Computed values

Formula, Space group, System, Functional, Remark, Result
gas-phase reaction CuI2 → CuI + I, -, -, a collision-limit estimate on PBE0-D3(BJ), not checked against measurements; spin-orbit coupling is treated only roughly, upper bound on log10(k∞/s⁻¹) at 200 °C -3.6; upper bound on log10(k∞/s⁻¹) at 300 °C -0.2; upper bound on log10(k∞/s⁻¹) at 400 °C 2.3
gaseous n-C4H10, -, name: butane, CCSD(T)//ωB97X-D3(BJ), -, VIE 11.58 eV; first adiabatic ionization energy 10.32 eV
TiO2 in the rutile structure with Al on 2 of the Ti sites and 1 O site left vacant in 16 formula units, -, "pseudomorphic (110) film on RuO2, lowest-energy arrangement identified, monoclinic Cm", DD-PBE0 on r2SCAN+rVV10 geometries, not checked against measurements; the rutile cell can't hold a distortion that may lower it; for one orientation of the dopants, calculated band gap E_g 3.47 eV
pristine Ru(0001), -, "C atom (in CH3; bonded to 3 H, and to 3 Ru of the surface; one of 2 alike) of reacted GaMe3 (split into CH3Ga (on Ru) and 2 × CH3 (on Ru)), surface coverage 0.99 nm⁻²", r2SCAN ΔSCF on r2SCAN+rVV10 geometries, not checked against measurements; other products may be lower, "C 1s CLS (ref.: C bonded to 3 H and Ga in GaMe3 gas, WF of adsorbate-free surface added) -0.38 eV; initial-state part of the C 1s shift (relative to C bonded to 3 H and Ga in gaseous GaMe3, after adding the adsorbate-free surface's work function) 2.70 eV; final-state (screening) part of the C 1s shift (relative to C bonded to 3 H and Ga in gaseous GaMe3, after adding the adsorbate-free surface's work function) -3.08 eV"
the gas-phase dissociation C2F5Br⁺ → CF2Br⁺ + CF3, -, parent molecule: bromopentafluoroethane, ωB97M-V//ωB97X-D3(BJ), not checked against measurements, 0 K dissociation energy 1.02 eV
rhombohedral IGZO (ZnInGaO4), "R3m, No. 160", "vanadium replacing zinc, orientationally averaged, ordered configuration, 1×10²⁰ cm⁻³ defects in the +3 charge state, without scattering by free carriers", r2SCAN + T-matrix and Boltzmann transport, "this method missed its lab check on dopants that give free carriers; the defect's scattering is probably a little low; the real, disordered material conducts heat much less well", κ_ph at T = 200 K 26.0 W/(m K); κ_ph at T = 400 K 12.8 W/(m K); κ_ph at T = 600 K 8.76 W/(m K)
an O vacancy near the interface of orthorhombic Hf0.5Zr0.5O2(100) on amorphous SiO2, -, "4.6 Å into the amorphous SiO2 from interface 2, at a site bonded to 2 Si", hybrid DFT (HSE06), one site in one model; not converged with the cell's size; this method missed its lab check, effective correlation energy U for defect charge q = +1 -2.92 eV
tetragonal tungsten hemiboride (W2B), "I4/mcm, No. 140", -, RPBE//rev-vdW-DF2, not checked against measurements, enthalpy of formation at 298 K (harmonic approximation) -0.272 eV atom⁻¹
interstitial O2 in amorphous In-Zn-O (In:Zn = 1:5), -, "at a site beside a void where it rests at charge 0 as a triplet O2 molecule, with O bonded to Zn at 2.35 Å, Zn at 2.46 Å, and O bonded to Zn at 2.43 Å, Fermi level at the conduction band minimum, against O2 gas", DD-PBE0, "a learned potential made the glass; not checked against measurements, and a related check on crystals missed; without dispersion; one site in one model", energy of formation for charge state 0 1.98 eV; energy of formation for charge state -1 0.95 eV; energy of formation for charge state -2 0.03 eV
self-trapped holes (a peroxide at charge +2) in amorphous In-Ga-Zn oxide (In:Ga:Zn = 1:2:1), -, "on atoms within a few Å of an O site at the top of the valence band, originally bonded to Ga at 1.88 Å, Zn at 1.95 Å, Zn at 2.00 Å, Zn at 2.08 Å", HSE06 (relaxed in HSE06), "a learned potential made the glass; not checked against measurements, and a related check on crystals missed; one site in one model; includes a lasting rearrangement of the glass; a lower form of another sort isn't counted", effective U parameter (correlation energy) -1.30 eV
isolated neutral Sn–W atom pair, -, "lowest state found, E(AB) − E(A) − E(B)", scalar-relativistic r2SCAN, "not checked against measurements; lacks spin-orbit coupling, which matters here", interaction potential at an internuclear distance of 1.8 Å 8.084 eV; interaction potential at an internuclear distance of 2 Å 1.866 eV; interaction potential at an internuclear distance of 2.2 Å -0.672 eV; interaction potential at an internuclear distance of 2.4 Å -1.877 eV
cubic strontium titanium oxide (SrTiO3), "Pm-3m, No. 221", "cubic perovskite structure, in tension along [111], other stresses relaxed", DFT (r2SCAN), "not checked against measurements; in r2SCAN the structure is unstable, or nearly so, even before it's strained; another distortion may set in much earlier; run without spin, though a magnetic state lies lower at the highest stress; earlier instabilities weren't tested", engineering tensile strain at peak stress 45 %
α-cristobalite SiO2(101) with 4.9 single silanols per nm², -, "band of the Si-O stretch of OH bonded to Si (mixed with the motion of the slab's own bonds; bend of OH bonded to Si; the higher in wavenumber of 2 such; one mode per cell) at the reacting site after the step O-H* + SiPh(OMe)3 → O-SiPh(OMe)2* + MeOH, 1.6 nm² cell", r2SCAN+rVV10, the product may have lower forms, average length of the stretching bonds 1.607 Å; Cartesian harmonic force constant k coupling the two atoms along their bond 29.7 eV/Å²; fraction of the band's vibrational character from the assigned motion 48 %
gas-phase dissociative ionization e⁻ + W(NtBu)(NMe2)2 → W(NtBu)(NMe2)⁺ + NMe2 + 2 e⁻, -, -, r2SCAN-D4//ωB97X-D3(BJ), not checked against measurements; a ground state's spin is unsure, thermochemical threshold at 0 K 9.89 eV
perovskite SrTiO3 with 1 Ti replaced by Hf in a supercell of 4 formula units, -, "pseudomorphic (111) film on SrRuO3, P1 symmetry", r2SCAN+rVV10, not checked against measurements; for one orientation of the dopants, calculated band gap E_g 2.49 eV
bare Cu(111) surface, -, "reaction C4H9S* → C4H8 + SH* at a full inhibitor layer of butanethiol (bound by BuSH → C4H9S* + ½ H2; 6.1 per nm²), 1.48 nm² surface unit cell", transition-state theory on optB88-vdW//r2SCAN+rVV10, r2SCAN+rVV10 missed its lab check on layers' densities and losses; a higher saddle may lie on the way; its electronic state is in doubt; with estimated vibrations, "Arrhenius E_a,fwd at 250 °C 2.00 eV; lg(k_forward/s⁻¹) at 250 °C -6.3"
clean (110)-oriented RuAl surface, -, "Zn atom (in C2H5Zn; bonded to C, and to 2 Ru of the surface) of reacted ZnEt2 (split into C2H5Zn (on Ru) and C2H5 (on Ru)), surface coverage 1.00 nm⁻²", PBEsol ΔSCF on r2SCAN+rVV10 geometries, not checked against measurements; other products may be lower, "core-level Zn 2p3/2 binding-energy shift (relative to Zn bonded to 2 C in gaseous ZnEt2, after adding the adsorbate-free surface's work function) -2.69 eV"
"wz-Al0.75Sc0.25N:Mg,Ti with 8.33% Mg and 8.33% Ti as percentages of all cation sites", -, "zero pressure, one Al28Sc12Ti4Mg4N48 SQS", r2SCAN+rVV10, -, longitudinal sound velocity v_33^D 8.65 km s⁻¹
diamond cubic elemental silicon, -, "selenium–vacancy pair, charge 0, spin 1, about C3v symmetry, nucleus: Si with 4 Si at 2.35 to 2.37 Å, 2.37 Å from the atom with the most spin, mean of 6 alike", PBEsol on HSE06 geometries, the ground state is unsure; the isotropic part lacks core polarization, ²⁹Si isotropic hyperfine coupling constant -8.81 MHz; ²⁹Si dipolar hyperfine coupling T (A∥ = a_iso + 2T) -2.28 MHz
reaction Rh(acac)(CO)2(g) + 49/4 O3(g) → Rh(s) + 7 CO2(g) + 5/4 H2(g) + 49/4 O2(g) + 9/4 H2O(g), -, acac: acetylacetonate, ωB97M(2) with measured sublimation enthalpies, the same calculation in ωB97M-V missed its lab check, ΔH_r at 298 K -49.53 eV
hydrogenated amorphous silicon nitride (SiN:H) with 20% H (modelled as Si44N62H26), -, "one H2O molecule, at one cell's bottleneck, in a ring of 9 Si and 9 N atoms, centred 1.7 Å from the nearest atom of the undisturbed glass, closest contact H to H 1.36 Å", r2SCAN+rVV10, "not checked against measurements; the glass is a bond-switching model; for the intact gas, which may also react with the glass", "E_TS − E_gas for permeation (TS: highest point of the easiest path through the glass, gas: free-gas reference state) 0.25 eV; bottleneck energy of the easiest diffusion path through the glass, relative to the most stable site 0.97 eV; ZPE correction to the permeation barrier 0.11 eV"
hexagonal indium mononitride (InN), "P63mc, No. 186", "C solute atom at an N lattice site near the I1 SF on (0001), in the q = -1 charge state", PBEsol on r2SCAN geometries, not checked against measurements, "dopant segregation energy at the site closest to the fault plane, taken from the side of the polar fault with the lower dopant energy, negative values meaning segregation is favored -0.009 eV"
alpha-aluminium oxide, -, "oxygen self-interstitial, in the q = 0 charge state", DFT (r2SCAN), "such values missed their lab check, which had only other elements", Al 2p binding energy shift relative to defect-free bulk in the initial-state approximation (single atom 1.8 Å from the defect centre) 0.21 eV; Al 2p binding energy shift relative to defect-free bulk in the initial-state approximation (single atom 1.9 Å from the defect centre) 0.18 eV; Al 2p binding energy shift relative to defect-free bulk in the initial-state approximation (single atom 2.3 Å from the defect centre) 0.21 eV; Al 2p binding energy shift relative to defect-free bulk in the initial-state approximation (single atom 2.5 Å from the defect centre) 0.18 eV; Al 2p binding energy shift relative to defect-free bulk in the initial-state approximation (single atom 2.7 Å from the defect centre) 0.14 eV; Al 2p binding energy shift relative to defect-free bulk in the initial-state approximation (single atom 2.8 Å from the defect centre) 0.10 eV
cubic Zr3Cu2Zn, "Fd-3m, No. 227", r²SCAN geometry, PBEsol + Boltzmann transport with a constant mean free path, the same calculation in r2SCAN missed its lab check, "295 K ordinary Hall coeff. (low field, − for electrons, + for holes) -0.296 ×10⁻¹⁰ m³/C"
monoclinic Pd3Bi2S2, "C2/m, No. 12", "crystal structure from r²SCAN, lattice constants ordered c < b < a", r2SCAN+SOC + Boltzmann transport with a constant mean free path, not checked against measurements, three-axis average of the transverse orbital MR at a field-mean free path product of 100 T nm 1.1 %; three-axis average of the transverse orbital MR at a field-mean free path product of 1000 T nm 45 %; orbital Δρ_∥/ρ_0 averaged over three axes at Bℓ = 100 T·nm 0.60 %; orbital Δρ_∥/ρ_0 averaged over three axes at Bℓ = 1000 T·nm 14 %
MgO, Fm-3m, "recoiling O atom, bonded to 6 Mg, 184-atom cell at 0 K, kicked about 3° off [100], 3° from pointing at a bonded neighbour, on a line that passes 0.1 Å from the Mg atom 2.1 Å ahead, one trajectory after a recoil of 106 eV", r2SCAN molecular dynamics, -, PKA displacement magnitude Δr(t = 312.77 fs) 0.27 Å
AlClI2(a) → AlClI(a) + I(a) on CoAl(110)-Al/Co, -, -, r2SCAN+rVV10//rev-vdW-DF2, this method puts whole depositions too far uphill; an adsorbate has partly split; a bond is so stretched that an adsorbate may be little more than its pieces; the slab's lower magnetic state isn't used, ΔE_r (each adsorbed species calculated separately) -0.57 eV
single Y atom on free-standing graphene with a C monovacancy whose 3 edge atoms are substituted by N, -, -, RPBE on r2SCAN+rVV10 geometries, the same calculation in r2SCAN+rVV10 missed its lab check, "E_ads at the most favorable site, referenced to the isolated atom, positive for binding 5.34 eV; most favorable site energy, adatom on the perfect sheet as reference -4.39 eV"
"hydroxylated β-Ga2O3(010), with 5.8 terminal OH and 5.8 bridging OH per nm²", -, surface Ga atom (bonded to 4 O; 3.4 Å below the surface's top heavy atom; one of 4 alike), HSE06 ΔSCF on r2SCAN+rVV10 geometries, "its lab check passed, but had no case like this", Ga 2p3/2 chemical shift referenced to the substrate's own Ga 2p3/2 line 0.18 eV
M-phase (P21/c) ZrO2 (010) film with 6 layers of metal ions and vacuum on both sides, -, each face with 2 extra O in peroxide form per 27 Å² surface cell, r2SCAN+rVV10, not checked against measurements, in-plane polar displacement of cations relative to anions at the film centre (magnitude) 0.048 Å; magnitude of the out-of-plane cation–anion polar displacement at the film center 0.000 Å
"wz-GaN:Mg,Sn with 25% Mg and 25% Sn as percentages of all cation sites", -, "zero pressure, one Ga24Mg12Sn12N48 SQS", DFT-LDA, "not checked against measurements; the gap is narrow, which makes responses unsure", "ε_11^S (static, ⊥ c) 10.92; ε_33^S (static) 12.32"
MoO2Cl2 adsorbed on Mo(110) precovered with 7.1 CH3 per nm², -, 1.12 nm² cell, RPBE//rev-vdW-DF2, the same calculation in rev-vdW-DF2 missed its lab check on clean surfaces, "adsorption energy, with more negative values meaning stronger binding -0.12 eV"